We ran r2SCAN on orthorhombic intermetallic Mg₈CuIn₂ (space group Immm, #71) and found that its Cu 3d contribution to N(EF) in states per eV per Cu atom is 0.042, its In 5s contribution to N(EF) in states per eV per In atom is 0.059 and its In 5p contribution to N(EF) in states per eV per In atom is 0.58. When monoclinic intermetallic La₆Rh₃Zn (space group P2₁/m, #11) is calculated with r2SCAN, the La 5d contribution to N(EF) in states per eV per La atom is 0.89, the La 4f contribution to N(EF) in states per eV per La atom is 0.086, the Rh 4d contribution to N(EF) in states per eV per Rh atom is 0.15 and the Zn 3d contribution to N(EF) in states per eV per Zn atom is 0.009. We ran r2SCAN on tetragonal intermetallic Sc₃FeCo₂ (space group P4/mmm, #123) and found that its Sc 3d contribution to N(EF) in states per eV per Sc atom is 0.40, its Fe 3d contribution to N(EF) in states per eV per Fe atom is 1.11 and its Co 3d contribution to N(EF) in states per eV per Co atom is 0.17. We ran r2SCAN on monoclinic bismuth niobium selenide BiNbSe (space group C2/m, #12) and found that its Bi 6s contribution to N(EF) in states per eV per Bi atom is 0.056, its Bi 6p contribution to N(EF) in states per eV per Bi atom is 0.37, its Nb 4d contribution to N(EF) in states per eV per Nb atom is 0.48 and its Se 4p contribution to N(EF) in states per eV per Se atom is 0.11. When DyNi2B2C (space group I4/mmm) is calculated with r2SCAN, the Dy 5d contribution to N(EF) in states per eV per Dy atom is 0.55, the Ni 3d contribution to N(EF) in states per eV per Ni atom is 0.81, the B 2p contribution to N(EF) in states per eV per B atom is 0.25 and the C 2p contribution to N(EF) in states per eV per C atom is 0.097. When trigonal intermetallic MnFe (space group P3̄m1, #164) is calculated with r2SCAN, the Mn 3d contribution to N(EF) in states per eV per Mn atom is 0.45 and the Fe 3d contribution to N(EF) in states per eV per Fe atom is 0.92. We ran r2SCAN on tetragonal tantalum aluminum germanide Ta₅AlGe₂ (space group I4/mcm, #140) and found that its Ta 5d contribution to N(EF) in states per eV per Ta atom is 0.25, its Al 3p contribution to N(EF) in states per eV per Al atom is 0.029, its Ge 4s contribution to N(EF) in states per eV per Ge atom is 0.002 and its Ge 4p contribution to N(EF) in states per eV per Ge atom is 0.045. We ran r2SCAN on cubic intermetallic TbNi₄Au (space group F4̄3m, #216) and found that its Tb 5d contribution to N(EF) in states per eV per Tb atom is 0.43, its Ni 3d contribution to N(EF) in states per eV per Ni atom is 0.96 and its Au 5d contribution to N(EF) in states per eV per Au atom is 0.081. We ran r2SCAN on monoclinic calcium silver germanide Ca₂Ag₂Ge (space group C2/m, #12) and found that its Ca 3d contribution to N(EF) in states per eV per Ca atom is 0.56, its Ag 4d contribution to N(EF) in states per eV per Ag atom is 0.079, its Ge 4s contribution to N(EF) in states per eV per Ge atom is 0.029 and its Ge 4p contribution to N(EF) in states per eV per Ge atom is 1.06. When tetragonal palladium indium germanide Pd₅InGe (space group P4/mmm, #123) is calculated with r2SCAN, the Pd 4d contribution to N(EF) in states per eV per Pd atom is 0.17, the In 5s contribution to N(EF) in states per eV per In atom is 0.14, the In 5p contribution to N(EF) in states per eV per In atom is 0.20, the Ge 4s contribution to N(EF) in states per eV per Ge atom is 0.041 and the Ge 4p contribution to N(EF) in states per eV per Ge atom is 0.39. We ran r2SCAN on tetragonal intermetallic MoCrRh₂ (space group I4/mmm, #139) and found that its Mo 4d contribution to N(EF) in states per eV per Mo atom is 0.96, its Cr 3d contribution to N(EF) in states per eV per Cr atom is 1.07 and its Rh 4d contribution to N(EF) in states per eV per Rh atom is 0.50. We ran r2SCAN on NbCrSi4 (space group C2/m) and found that its Nb 4d contribution to N(EF) in states per eV per Nb atom is 0.74, its Cr 3d contribution to N(EF) in states per eV per Cr atom is 0.81 and its Si 3p contribution to N(EF) in states per eV per Si atom is 0.081. When orthorhombic intermetallic CaAgAu₃ (space group Cmcm, #63) is calculated with r2SCAN, the Ca 3d contribution to N(EF) in states per eV per Ca atom is 0.26, the Ag 4d contribution to N(EF) in states per eV per Ag atom is 0.052 and the Au 5d contribution to N(EF) in states per eV per Au atom is 0.050. We ran r2SCAN on monoclinic iridium indium silicide Ir₂InSi (space group P2/m, #10) and found that its Ir 5d contribution to N(EF) in states per eV per Ir atom is 0.19, its In 5s contribution to N(EF) in states per eV per In atom is 0.032, its In 5p contribution to N(EF) in states per eV per In atom is 0.13 and its Si 3p contribution to N(EF) in states per eV per Si atom is 0.089. When tetragonal CaIrPN (space group P4/nmm, #129) is calculated with r2SCAN, the Ca 3d contribution to N(EF) in states per eV per Ca atom is 0.098, the Ir 5d contribution to N(EF) in states per eV per Ir atom is 0.19, the P 3p contribution to N(EF) in states per eV per P atom is 0.12 and the N 2p contribution to N(EF) in states per eV per N atom is 0.12. We ran r2SCAN on Lu2Co12P7 (space group P-6) and found that its Lu 5d contribution to N(EF) in states per eV per Lu atom is 0.30, its Lu 4f contribution to N(EF) in states per eV per Lu atom is 0.003, its Co 3d contribution to N(EF) in states per eV per Co atom is 0.48 and its P 3p contribution to N(EF) in states per eV per P atom is 0.14. When ScCo2GaC (space group Cmcm) is calculated with r2SCAN, the Sc 3d contribution to N(EF) in states per eV per Sc atom is 0.56, the Co 3d contribution to N(EF) in states per eV per Co atom is 0.85, the Ga 4s contribution to N(EF) in states per eV per Ga atom is 0.039, the Ga 4p contribution to N(EF) in states per eV per Ga atom is 0.24 and the C 2p contribution to N(EF) in states per eV per C atom is 0.28. We ran r2SCAN on triclinic intermetallic Pd₂CuZn₈ (space group P1̄, #2) and found that its Pd 4d contribution to N(EF) in states per eV per Pd atom is 0.13, its Cu 3d contribution to N(EF) in states per eV per Cu atom is 0.080 and its Zn 3d contribution to N(EF) in states per eV per Zn atom is 0.006. When La4Bi2TeSe (space group P2/m) is calculated with r2SCAN+rVV10, the La 5d contribution to N(EF) in states per eV per La atom is 0.64, the La 4f contribution to N(EF) in states per eV per La atom is 0.13, the Bi 6s contribution to N(EF) in states per eV per Bi atom is 0.002, the Bi 6p contribution to N(EF) in states per eV per Bi atom is 0.10, the Te 5s contribution to N(EF) in states per eV per Te atom is 0.005 and the Te 5p contribution to N(EF) in states per eV per Te atom is 0.056. We ran r2SCAN on orthorhombic iron cobalt germanide Fe₃Co₃Ge₂ (space group Pmmm, #47) and found that its Fe 3d contribution to N(EF) in states per eV per Fe atom is 0.28, its Co 3d contribution to N(EF) in states per eV per Co atom is 0.28, its Ge 4s contribution to N(EF) in states per eV per Ge atom is 0.022 and its Ge 4p contribution to N(EF) in states per eV per Ge atom is 0.20. We ran r2SCAN on orthorhombic intermetallic Mg₂Al (space group Cmcm, #63) and found that its Al 3p contribution to N(EF) in states per eV per Al atom is 0.44. We ran r2SCAN on hexagonal strontium rhodium phosphide Sr₅Rh₁₉P₁₂ (space group P6̄2m, #189) and found that its Sr 4d contribution to N(EF) in states per eV per Sr atom is 0.29, its Rh 4d contribution to N(EF) in states per eV per Rh atom is 0.78 and its P 3p contribution to N(EF) in states per eV per P atom is 0.29. We ran r2SCAN on tetragonal titanium iron antimonide Ti₅FeSb₂ (space group I4/mcm, #140) and found that its Ti 3d contribution to N(EF) in states per eV per Ti atom is 1.16, its Fe 3d contribution to N(EF) in states per eV per Fe atom is 0.72, its Sb 5s contribution to N(EF) in states per eV per Sb atom is 0.009 and its Sb 5p contribution to N(EF) in states per eV per Sb atom is 0.073. We ran r2SCAN on LaHg2 (space group P6/mmm) and found that its La 5d contribution to N(EF) in states per eV per La atom is 1.14, its La 4f contribution to N(EF) in states per eV per La atom is 0.16 and its Hg 5d contribution to N(EF) in states per eV per Hg atom is 0.020.